GGA-PBEsol predicts that UWB4 in Cmmm ((001) plane strained biaxially by +1%) (remark: doubtful) has a largest local spin magnetic moment μ_spin of 0.571 μ_B. r²SCAN predicts that rhombohedral CdSnO3 has a calculated direct band gap of 1.853 eV. Experimentally, it has a band gap of 3.07 eV (ilmenite).